First-principles data

## InGaZnO4 in a low-density amorphous state at 4.75 g/cm³, Ga atom (bonded to 4 O; 4.00 Å from the defect) at an O vacancy holding one H (charge +1; as H on metal; the missing O was bonded to 3 In; nearest metals In at 2.0 Å, In at 2.2 Å, In at 2.3 Å, Ga at 3.2 Å and Zn at 3.6 Å)
HSE06 on r²SCAN geometries results
remark: such values missed their lab check; a learned potential made the glass
C_Q (e²qQ/h) of ⁷¹Ga: 11.9 MHz